Calculated properties

amorphous organosilicate dielectric (SiCOH) containing one -CH3 group per silicon atom (simulated as Si22C22O33H66), reaction Si-CH3 + CH3OH → Si-OCH3 + CH4 of one molecule with one Si-CH3 bond, one bond selected for low ETS, r = 1.85 Å, θ(Si–C–X) = 111°/111°/112°, nearest neighbors of attacked Si: 2 O and 2 C, of leaving C: 3 H and 1 Si / r2SCAN+rVV10 (remark: not checked against measurements; the glass is a bond-switching model) / ΔE(free molecule + empty glass → pre-reaction complex): -0.40 eV
GaF3(01-12) at its fivefold site, reaction Ga(C2H5)2* + F* + C2H6(g) → Ga(C2H5)3* + HF(g) at a top Ga atom (originally bonded to 5 F), A = 2.01 nm² per surface cell / HSE06-D3(BJ)//r2SCAN+rVV10 (remark: not checked against measurements; a state may be metastable) / reaction energy ΔE for taking up the ligand: 1.63 eV
tetragonal MgSe2Zn (space group P-4m2, #115), Mg-site La (La_Mg), alloy with ordered site occupancies / r2SCAN+rVV10 / QTAIM charge of the La atom with the defect in the +1 charge state: 1.84 e
MgF2 (110), reaction Mg(THF)* + 2 F* → Mg vacancy + MgF2(THF)(g) at a top Mg atom (originally bonded to 5 F), A = 1.58 nm² per surface cell / rev-vdW-DF2//r2SCAN+rVV10 (remark: not checked against measurements) / energy cost of releasing the etch product from the surface into the gas phase: 5.48 eV
monoclinic gallium sesquioxide, S–Li complex (S_O–Li_Ga), charge state +2, 6-fold coordinated Ga site and 4-fold coordinated O site, C1 symmetry but close to Cs / r²SCAN / mean separation of the defect's sulfur atom from 2 neighbouring oxygen atoms: 1.592 Å / defect bond length d_Li-O (shortest): 1.777 Å / total spin moment m_spin: 0 μB
monoclinic (P21/c) ZrO2 with Y on 12.5% of the cation sites and compensating vacancies on 3.12% of the O sites, clamped to the polar phase's (001) plane at +2% biaxial strain, in its own lowest orientation, one quasi-random Zr28Y4O62 cell / HSE06 on r2SCAN+rVV10 geometries (remark: not checked against measurements; a more distorted form of the stress-free polar phase is lower) / E_HOMO − E_HOMO(polar Pca2_1 film), anion-aligned: -0.03 eV / anion-aligned conduction band edge, with the polar Pca21 film's conduction band edge as zero: 0.11 eV
N vacancy near the heterointerface of Al0.5Ga0.5N grown pseudomorphically on GaN(0001), d = 3.5 Å into Al0.5Ga0.5N from interface 1, (0001) Ga-face of GaN abutting Al0.5Ga0.5N, NN: 2 Al + 2 Ga / TASK (remark: one site in one model; a metastable level in HSE06; the same calculation in HSE06 missed its lab check) / +3/+2 trap level above the GaN valence band edge: 0.31 eV
α-cristobalite SiO2(101) with 4.9 single silanols per nm², band of the antisymmetric C-H stretch of CH3 bonded to Si (6 modes per cell) at the reacting site before the step O-SiMe3* + AlMe3 → O-AlMe2* + SiMe4 (earlier: SiMe3(NMe2) binds at O-H and loses NMe2 as HNMe2), 1.6 nm² cell / GGA-PBEsol (remark: not checked against measurements; rough, from few k-points) / IR band intensity per simulation cell (sum over both field directions parallel to the surface): 15 km/mol